DFT results

compound & symmetry & theory & hole conductivity effective mass (directional harmonic mean) [m0] & mixing energy relative to WMo₃S₅Se₃ and WMo₃Te₅Se₃ in the Pm structure [meV/atom] \\
\hline
WMo3TeS4Se3 & Pm & rev-vdW-DF2 & 1.002 & 0.661 \\